First-principles data

crystal & space group & case & functional & remark & formation energy [eV] \\
\hline
CuAlSe2 & P42/m & neutral Al vacancy, 32-atom cell, from the pure elements & LDA & doubtful: it includes the strain energy of another functional's geometry & 2.7 \\